Calculated properties

Task: estimate the DFT-PBEsol result for TiO<sub>2</sub> (Fd-3m).
Answer: ρ<sub>calc</sub> 1.833 g/cm³, mean NN distance 1.804 angstrom, cell parameter a 8.334 angstrom and Ti-site bond length averaged over the 4 nearest neighbours 1.804 angstrom
As measured, TiO2 (phase not stated) has a density of 4.26 g/cm³.

Q: What does rVV10 give for Sn<sub>3</sub>CuAu<sub>2</sub> (P6<sub>3</sub>/mcm)?
A: The DOS within ~0.4 eV of E<sub>F</sub> is 0.356 states/eV per atom.

Task: estimate the DFT-PBE result for CuAl2-type NiZr<sub>2</sub> (biaxial ε<sub>∥</sub> = -1.6%, (001) plane).
Answer: relative change in the (001) interplanar spacing 1.933 %

Q: What does mBJ give for ordered ScIn<sub>0.5</sub>Ga<sub>0.5</sub>O<sub>3</sub> (R3)?
A: The calculated bandgap energy is 5.1 eV.